Relaxed structures from a DFT study of interstitial Na at the Frank partial of interstitial type in Si (Fd-3m)

They can include metastable forms and reference structures, such as a clean host or a free molecule. Learned potentials proposed many of the starting structures, and made any amorphous part.

The defect in the dipole's cell (NaSi624, net moment 1 μB), relaxed in r2SCAN:
625
Lattice="20.0514 -20.3168 -0.0005 20.2121 20.3168 -0.0013 0 0 15.3992" pbc="T T T"
Si 25.351 -12.396 0.02
Si 18.634 -9.757 0.018
Si 14.102 -9.156 0.003
Si 20.884 -9.013 0.039
Si 14.127 -6.764 0.042
Si 25.562 6.777 0.043
Si 18.806 9.023 0.039
Si 25.589 9.169 0.003
Si 21.055 9.769 0.018
Si 14.341 12.406 0.019
Si 25.362 -10.054 0.058
Si 27.649 -9.528 0.102
Si 27.64 -7.147 0.114
Si 20.906 -6.662 0.078
Si 29.915 -6.597 0.124
Si 23.185 -5.978 0.098
Si 16.359 -5.893 0.067
Si 29.887 -4.213 0.146
Si 23.213 -3.602 0.134
Si 16.375 -3.513 0.119
Si 25.491 -2.89 0.15
Si 11.801 -2.805 0.12
Si 18.65 -2.735 0.129
Si 21.033 2.749 0.129
Si 27.884 2.818 0.123
Si 23.309 3.526 0.119
Si 16.452 3.61 0.141
Si 23.329 5.906 0.068
Si 16.498 5.985 0.1
Si 9.776 6.565 0.132
Si 18.777 6.672 0.08
Si 12.041 7.146 0.119
Si 12.04 9.527 0.101
Si 14.324 10.061 0.058
Si 18.705 -0.364 0.193
Si 20.979 0.377 0.193
Si 14.166 2.901 0.168
Si 9.758 4.168 0.177
Si 25.506 -0.471 0.28
Si 14.176 0.48 0.281
Si 11.918 -0.29 0.425
Si 27.764 0.302 0.429
Si 8.31 -1.34 1.472
Si 31.387 1.338 1.484
Na 31.018 -2.06 1.61
Si 6.023 -1.137 1.597
Si 33.789 -1.098 1.65
Si 33.677 1.16 1.598
Si 19.753 -19.145 1.748
Si 35.885 -1.949 1.741
Si 5.959 1.125 1.655
Si 3.85 1.956 1.738
Si 37.818 1.984 1.73
Si 22.102 18.347 1.73
Si 19.956 19.16 1.748
Si 17.554 -15.991 1.835
Si 6.399 -4.774 1.839
Si 8.514 -3.636 1.84
Si 31.177 3.644 1.837
Si 33.293 4.784 1.837
Si 22.142 16.005 1.833
Si 24.117 -16.061 1.869
Si 19.75 -15.203 1.854
Si 26.439 -13.251 1.945
Si 13.062 -13.204 1.866
Si 19.741 -12.873 1.898
Si 15.246 -12.227 1.887
Si 21.976 -12.15 1.919
Si 15.257 -9.868 1.925
Si 10.801 -9.57 1.89
Si 17.487 -9.016 1.947
Si 10.862 -7.194 1.887
Si 33.325 -4.716 1.878
Si 35.628 -4.244 1.86
Si 6.361 4.74 1.898
Si 28.829 7.206 1.886
Si 22.204 9.028 1.946
Si 28.892 9.582 1.89
Si 24.433 9.88 1.925
Si 17.714 12.156 1.917
Si 24.445 12.239 1.886
Si 19.95 12.883 1.896
Si 26.628 13.215 1.866
Si 13.251 13.27 1.941
Si 19.946 15.215 1.851
Si 28.737 -10.439 2.031
Si 21.992 -9.817 1.961
Si 24.268 -9.198 1.986
Si 31.004 -7.497 2.044
Si 24.278 -6.839 2.021
Si 17.506 -6.654 1.989
Si 26.557 -6.237 2.048
Si 12.974 -6.02 1.971
Si 19.768 -5.883 2.008
Si 12.969 -3.587 2.035
Si 19.799 -3.519 2.05
Si 26.715 3.601 2.037
Si 19.919 5.894 2.008
Si 26.716 6.035 1.971
Si 13.11 6.212 2.047
Si 22.181 6.666 1.989
Si 15.39 6.832 2.021
Si 8.692 7.499 2.042
Si 15.414 9.195 1.984
Si 17.691 9.821 1.96
Si 10.955 10.441 2.031
Si 26.492 -3.839 2.087
Si 22.083 -2.79 2.068
Si 15.225 -2.728 2.051
Si 22.116 -0.415 2.125
Si 17.568 0.427 2.126
Si 24.46 2.742 2.052
Si 17.595 2.803 2.068
Si 10.793 3.161 2.137
Si 19.882 3.531 2.05
Si 13.071 3.806 2.084
Si 28.735 -3.234 2.171
Si 15.305 -0.334 2.179
Si 24.38 0.348 2.179
Si 10.882 0.723 2.425
Si 28.73 -0.703 2.473
Si 8.834 -0.068 3.334
Si 30.846 0.115 3.389
Si 5.048 -1.931 3.544
Si 34.661 1.948 3.545
Si 32.625 -1.527 3.649
Si 2.894 -1.16 3.646
Si 36.815 1.177 3.647
Si 7.16 1.596 3.574
Si 20.765 -18.341 3.678
Si 36.868 -1.135 3.667
Si 2.851 1.154 3.662
Si 18.95 18.355 3.679
Si 20.829 -15.998 3.774
Si 23.046 -15.262 3.797
Si 16.457 -15.223 3.766
Si 16.415 -12.901 3.808
Si 23.072 -12.948 3.841
Si 18.63 -12.098 3.827
Si 11.947 -10.228 3.816
Si 9.713 -6.541 3.801
Si 5.195 -4.221 3.755
Si 9.737 -4.152 3.788
Si 32.252 -3.837 3.819
Si 7.446 3.882 3.819
Si 29.954 4.162 3.788
Si 34.499 4.237 3.754
Si 29.979 6.552 3.8
Si 32.105 7.725 3.794
Si 27.746 10.24 3.815
Si 21.062 12.11 3.825
Si 27.799 12.604 3.795
Si 23.277 12.915 3.807
Si 16.622 12.96 3.839
Si 23.238 15.237 3.764
Si 16.648 15.273 3.791
Si 18.867 16.012 3.77
Si 25.354 -12.393 3.871
Si 25.366 -10.049 3.909
Si 18.634 -9.757 3.869
Si 14.102 -9.156 3.853
Si 20.884 -9.013 3.89
Si 14.127 -6.764 3.892
Si 20.906 -6.662 3.93
Si 16.359 -5.893 3.918
Si 23.329 5.906 3.918
Si 16.498 5.985 3.949
Si 18.778 6.672 3.929
Si 25.561 6.777 3.893
Si 18.806 9.023 3.888
Si 25.589 9.169 3.852
Si 21.055 9.769 3.867
Si 14.324 10.061 3.905
Si 14.341 12.406 3.865
Si 27.653 -9.52 3.953
Si 27.649 -7.137 3.973
Si 29.919 -6.558 3.981
Si 23.184 -5.978 3.953
Si 29.922 -4.158 4.032
Si 23.209 -3.601 3.999
Si 16.375 -3.513 3.968
Si 25.486 -2.889 4.04
Si 11.801 -2.806 3.97
Si 18.651 -2.736 3.98
Si 18.705 -0.364 4.043
Si 20.979 0.377 4.043
Si 21.032 2.749 3.979
Si 27.881 2.833 3.978
Si 14.166 2.9 4.018
Si 23.308 3.527 3.97
Si 16.452 3.61 3.99
Si 9.758 4.168 4.027
Si 9.776 6.564 3.982
Si 12.041 7.145 3.969
Si 12.04 9.527 3.953
Si 25.495 -0.467 4.14
Si 14.177 0.48 4.131
Si 11.918 -0.29 4.275
Si 27.744 0.329 4.322
Si 8.312 -1.34 5.321
Si 6.025 -1.137 5.445
Si 31.403 1.371 5.363
Si 5.96 1.124 5.504
Si 33.691 1.175 5.459
Si 19.754 -19.145 5.599
Si 35.886 -1.949 5.595
Si 33.795 -1.08 5.576
Si 3.851 1.956 5.587
Si 37.82 1.986 5.583
Si 22.104 18.347 5.581
Si 19.959 19.16 5.6
Si 24.117 -16.06 5.718
Si 17.555 -15.988 5.686
Si 19.752 -15.2 5.704
Si 13.064 -13.198 5.717
Si 19.744 -12.869 5.748
Si 15.248 -12.224 5.737
Si 10.801 -9.569 5.74
Si 10.862 -7.194 5.736
Si 6.399 -4.775 5.688
Si 33.33 -4.729 5.74
Si 35.628 -4.245 5.713
Si 8.514 -3.637 5.689
Si 31.176 3.666 5.698
Si 6.362 4.74 5.747
Si 33.297 4.792 5.69
Si 28.829 7.207 5.735
Si 28.892 9.582 5.739
Si 24.445 12.238 5.736
Si 19.95 12.883 5.745
Si 26.629 13.215 5.715
Si 19.945 15.214 5.7
Si 22.141 16.005 5.682
Si 26.439 -13.251 5.795
Si 21.98 -12.144 5.769
Si 15.257 -9.866 5.775
Si 22 -9.809 5.811
Si 24.277 -9.184 5.836
Si 17.487 -9.015 5.797
Si 17.506 -6.653 5.839
Si 12.974 -6.02 5.82
Si 26.715 6.038 5.823
Si 22.181 6.666 5.839
Si 22.204 9.028 5.796
Si 15.414 9.196 5.832
Si 17.691 9.82 5.81
Si 24.434 9.88 5.775
Si 17.714 12.156 5.767
Si 13.252 13.261 5.788
Si 28.738 -10.439 5.881
Si 31 -7.492 5.892
Si 24.297 -6.821 5.872
Si 26.578 -6.203 5.9
Si 19.767 -5.883 5.859
Si 26.61 -3.797 5.937
Si 12.969 -3.587 5.885
Si 19.795 -3.519 5.903
Si 22.078 -2.79 5.926
Si 15.225 -2.728 5.901
Si 24.459 2.742 5.903
Si 17.595 2.803 5.918
Si 19.882 3.531 5.9
Si 26.713 3.607 5.893
Si 13.071 3.805 5.934
Si 19.919 5.894 5.857
Si 13.11 6.212 5.897
Si 15.39 6.832 5.87
Si 8.692 7.499 5.891
Si 10.953 10.445 5.88
Si 28.888 -3.143 5.991
Si 22.11 -0.414 5.979
Si 15.305 -0.334 6.029
Si 24.372 0.348 6.038
Si 17.569 0.427 5.976
Si 10.793 3.161 5.987
Si 28.806 -0.707 6.294
Si 10.881 0.723 6.274
Si 8.833 -0.068 7.184
Si 30.859 0.081 7.201
Si 5.053 -1.931 7.393
Si 32.53 -1.585 7.436
Si 7.159 1.596 7.424
Si 34.665 1.962 7.405
Si 20.769 -18.34 7.527
Si 2.901 -1.16 7.494
Si 36.87 -1.137 7.52
Si 2.854 1.154 7.511
Si 36.816 1.177 7.497
Si 18.952 18.355 7.531
Si 20.83 -15.998 7.624
Si 23.047 -15.261 7.646
Si 16.462 -15.217 7.617
Si 5.195 -4.222 7.604
Si 9.737 -4.152 7.637
Si 29.947 4.171 7.644
Si 34.503 4.249 7.608
Si 32.104 7.728 7.645
Si 27.798 12.604 7.645
Si 23.238 15.236 7.613
Si 16.65 15.273 7.641
Si 18.869 16.012 7.62
Si 16.418 -12.896 7.658
Si 23.073 -12.948 7.691
Si 25.353 -12.392 7.72
Si 18.633 -12.094 7.677
Si 11.946 -10.226 7.666
Si 18.637 -9.754 7.719
Si 14.102 -9.155 7.703
Si 20.887 -9.009 7.739
Si 14.127 -6.763 7.742
Si 9.713 -6.541 7.651
Si 32.243 -3.872 7.659
Si 7.446 3.882 7.669
Si 29.976 6.559 7.653
Si 25.561 6.779 7.745
Si 18.806 9.022 7.738
Si 25.589 9.17 7.703
Si 21.056 9.769 7.717
Si 27.746 10.24 7.665
Si 21.063 12.109 7.674
Si 14.341 12.404 7.715
Si 23.278 12.914 7.656
Si 16.622 12.959 7.688
Si 25.367 -10.049 7.758
Si 27.652 -9.52 7.802
Si 27.649 -7.138 7.819
Si 20.911 -6.659 7.779
Si 29.913 -6.555 7.829
Si 23.19 -5.973 7.8
Si 16.359 -5.893 7.768
Si 23.231 -3.598 7.841
Si 16.374 -3.513 7.819
Si 11.8 -2.806 7.819
Si 18.648 -2.735 7.831
Si 21.032 2.749 7.83
Si 27.885 2.822 7.824
Si 23.308 3.527 7.821
Si 16.452 3.609 7.84
Si 23.329 5.907 7.768
Si 16.498 5.985 7.798
Si 9.776 6.564 7.831
Si 18.778 6.671 7.779
Si 12.041 7.146 7.818
Si 12.039 9.528 7.801
Si 14.324 10.06 7.755
Si 29.93 -4.157 7.875
Si 25.517 -2.888 7.871
Si 18.704 -0.364 7.895
Si 20.977 0.378 7.896
Si 14.166 2.9 7.868
Si 9.758 4.168 7.877
Si 25.508 -0.469 7.985
Si 14.176 0.48 7.981
Si 11.918 -0.29 8.125
Si 27.765 0.307 8.139
Si 8.311 -1.34 9.172
Si 31.391 1.36 9.178
Si 6.024 -1.138 9.297
Si 33.749 -1.107 9.347
Si 33.678 1.155 9.295
Si 19.758 -19.144 9.448
Si 35.857 -1.945 9.435
Si 5.959 1.124 9.354
Si 3.85 1.956 9.438
Si 37.825 1.987 9.43
Si 22.112 18.346 9.428
Si 19.97 19.161 9.444
Si 17.558 -15.988 9.535
Si 6.398 -4.775 9.539
Si 8.514 -3.637 9.539
Si 31.177 3.655 9.541
Si 33.292 4.795 9.539
Si 19.948 15.213 9.548
Si 22.143 16.004 9.532
Si 24.117 -16.06 9.568
Si 19.753 -15.199 9.553
Si 26.439 -13.251 9.644
Si 13.062 -13.196 9.567
Si 19.745 -12.868 9.598
Si 15.248 -12.223 9.587
Si 21.981 -12.143 9.619
Si 15.258 -9.866 9.625
Si 10.801 -9.569 9.591
Si 17.488 -9.014 9.647
Si 10.861 -7.194 9.586
Si 33.335 -4.733 9.582
Si 35.631 -4.244 9.562
Si 6.362 4.74 9.597
Si 28.827 7.209 9.588
Si 22.204 9.029 9.646
Si 28.891 9.584 9.591
Si 24.433 9.881 9.625
Si 17.716 12.154 9.615
Si 24.445 12.239 9.586
Si 19.951 12.882 9.595
Si 26.629 13.215 9.566
Si 13.253 13.259 9.638
Si 28.738 -10.439 9.73
Si 22.001 -9.808 9.661
Si 24.278 -9.183 9.685
Si 31 -7.492 9.736
Si 24.299 -6.821 9.721
Si 17.508 -6.652 9.688
Si 26.579 -6.202 9.746
Si 12.973 -6.02 9.671
Si 19.77 -5.881 9.707
Si 12.967 -3.587 9.735
Si 19.802 -3.518 9.75
Si 26.717 3.601 9.74
Si 19.919 5.895 9.708
Si 26.716 6.035 9.673
Si 13.11 6.211 9.746
Si 22.181 6.666 9.689
Si 15.39 6.83 9.719
Si 8.692 7.498 9.741
Si 15.415 9.193 9.681
Si 17.691 9.819 9.659
Si 10.953 10.445 9.729
Si 26.614 -3.796 9.783
Si 28.893 -3.148 9.834
Si 22.088 -2.79 9.768
Si 15.223 -2.728 9.751
Si 22.118 -0.414 9.827
Si 17.567 0.428 9.826
Si 24.462 2.741 9.752
Si 17.594 2.804 9.768
Si 10.793 3.16 9.836
Si 19.881 3.532 9.75
Si 13.071 3.805 9.783
Si 15.303 -0.334 9.879
Si 24.383 0.347 9.883
Si 28.809 -0.711 10.133
Si 10.881 0.723 10.124
Si 8.833 -0.068 11.035
Si 30.863 0.08 11.031
Si 5.051 -1.931 11.245
Si 32.534 -1.588 11.248
Si 34.666 1.959 11.231
Si 2.897 -1.16 11.346
Si 36.879 -1.138 11.345
Si 36.817 1.176 11.342
Si 7.159 1.595 11.274
Si 20.767 -18.341 11.379
Si 2.852 1.153 11.363
Si 18.959 18.353 11.368
Si 20.829 -15.998 11.474
Si 23.046 -15.262 11.496
Si 16.461 -15.219 11.465
Si 16.417 -12.897 11.507
Si 23.072 -12.948 11.541
Si 18.632 -12.095 11.526
Si 11.946 -10.226 11.517
Si 9.713 -6.541 11.502
Si 5.195 -4.221 11.454
Si 9.736 -4.152 11.488
Si 32.243 -3.872 11.496
Si 7.445 3.881 11.519
Si 29.951 4.165 11.489
Si 34.503 4.245 11.45
Si 29.978 6.554 11.502
Si 32.103 7.728 11.495
Si 27.745 10.241 11.517
Si 21.062 12.11 11.524
Si 27.798 12.605 11.496
Si 23.277 12.915 11.507
Si 16.624 12.957 11.536
Si 23.238 15.237 11.464
Si 16.656 15.27 11.486
Si 18.873 16.012 11.468
Si 25.353 -12.393 11.57
Si 25.367 -10.05 11.607
Si 18.637 -9.755 11.568
Si 14.102 -9.155 11.553
Si 20.887 -9.01 11.588
Si 14.127 -6.763 11.592
Si 20.911 -6.659 11.629
Si 23.19 -5.974 11.648
Si 16.359 -5.893 11.617
Si 23.329 5.906 11.618
Si 16.498 5.986 11.649
Si 18.777 6.672 11.629
Si 25.562 6.777 11.593
Si 18.806 9.023 11.588
Si 25.589 9.169 11.553
Si 12.04 9.525 11.648
Si 21.055 9.769 11.567
Si 14.325 10.054 11.604
Si 14.344 12.396 11.56
Si 27.652 -9.521 11.651
Si 27.648 -7.14 11.666
Si 29.913 -6.559 11.675
Si 29.931 -4.162 11.718
Si 23.229 -3.599 11.688
Si 16.375 -3.513 11.667
Si 25.514 -2.889 11.714
Si 11.8 -2.806 11.67
Si 18.649 -2.735 11.677
Si 18.705 -0.364 11.743
Si 20.978 0.377 11.743
Si 21.032 2.749 11.679
Si 27.889 2.817 11.673
Si 14.166 2.901 11.718
Si 23.309 3.526 11.669
Si 16.451 3.61 11.69
Si 9.758 4.167 11.727
Si 9.776 6.564 11.681
Si 12.041 7.144 11.667
Si 25.515 -0.47 11.836
Si 14.176 0.48 11.831
Si 11.918 -0.29 11.975
Si 27.776 0.3 11.986
Si 8.311 -1.34 13.023
Si 31.402 1.357 13.008
Si 6.024 -1.137 13.148
Si 33.813 -1.088 13.111
Si 33.689 1.17 13.132
Si 5.96 1.124 13.205
Si 19.752 -19.145 13.298
Si 35.898 -1.952 13.271
Si 3.85 1.955 13.288
Si 37.817 1.985 13.28
Si 22.103 18.347 13.28
Si 19.957 19.16 13.295
Si 24.117 -16.061 13.418
Si 17.555 -15.989 13.384
Si 19.751 -15.201 13.403
Si 13.063 -13.201 13.415
Si 19.744 -12.87 13.447
Si 15.247 -12.226 13.436
Si 10.801 -9.569 13.441
Si 10.862 -7.194 13.437
Si 6.398 -4.774 13.389
Si 33.347 -4.748 13.399
Si 35.64 -4.247 13.408
Si 8.514 -3.636 13.39
Si 31.178 3.651 13.391
Si 6.361 4.739 13.447
Si 33.295 4.788 13.386
Si 28.828 7.206 13.437
Si 28.891 9.582 13.44
Si 24.445 12.239 13.436
Si 19.95 12.883 13.445
Si 26.628 13.215 13.416
Si 19.947 15.214 13.4
Si 22.142 16.005 13.383
Si 26.438 -13.252 13.493
Si 21.98 -12.145 13.468
Si 15.257 -9.867 13.474
Si 21.999 -9.81 13.51
Si 24.276 -9.186 13.534
Si 17.487 -9.016 13.496
Si 17.506 -6.654 13.538
Si 12.974 -6.02 13.52
Si 26.716 6.033 13.521
Si 22.181 6.666 13.538
Si 22.203 9.029 13.496
Si 15.414 9.196 13.534
Si 17.691 9.82 13.51
Si 24.433 9.88 13.475
Si 17.715 12.155 13.466
Si 13.256 13.246 13.484
Si 28.736 -10.441 13.578
Si 31.003 -7.503 13.576
Si 24.296 -6.823 13.569
Si 26.577 -6.206 13.592
Si 19.768 -5.883 13.556
Si 26.605 -3.8 13.626
Si 12.969 -3.587 13.584
Si 19.796 -3.519 13.597
Si 22.08 -2.79 13.612
Si 15.224 -2.728 13.6
Si 24.461 2.74 13.601
Si 17.595 2.803 13.618
Si 19.882 3.531 13.6
Si 26.717 3.598 13.586
Si 13.071 3.806 13.633
Si 19.919 5.895 13.557
Si 13.11 6.213 13.597
Si 15.39 6.832 13.571
Si 8.691 7.497 13.591
Si 10.954 10.437 13.577
Si 28.882 -3.154 13.672
Si 22.114 -0.415 13.675
Si 15.305 -0.334 13.728
Si 24.378 0.346 13.727
Si 17.568 0.427 13.675
Si 10.793 3.161 13.687
Si 28.832 -0.715 13.99
Si 10.881 0.724 13.975
Si 8.833 -0.068 14.885
Si 30.913 0.068 14.864
Si 32.67 -1.586 15.027
Si 5.048 -1.931 15.094
Si 7.159 1.596 15.124
Si 34.655 1.949 15.091
Si 20.765 -18.342 15.227
Si 2.894 -1.16 15.195
Si 36.864 -1.136 15.208
Si 2.851 1.154 15.212
Si 36.809 1.177 15.194
Si 18.947 18.356 15.225
Si 20.828 -16 15.323
Si 23.045 -15.263 15.346
Si 16.459 -15.223 15.315
Si 5.194 -4.221 15.304
Si 9.737 -4.152 15.337
Si 32.251 -3.898 15.305
Si 29.949 4.161 15.338
Si 34.5 4.238 15.302
Si 32.104 7.724 15.344
Si 27.798 12.604 15.345
Si 23.238 15.237 15.314
Si 16.653 15.272 15.341
Si 18.87 16.013 15.32
Si 23.07 -12.95 15.39
Si 16.415 -12.901 15.357
Si 18.63 -12.098 15.376
Si 11.947 -10.228 15.366
Si 9.713 -6.541 15.352
Si 7.445 3.882 15.369
Si 29.978 6.552 15.351
Si 27.745 10.24 15.366
Si 21.062 12.11 15.374
Si 23.277 12.915 15.357
Si 16.623 12.959 15.388
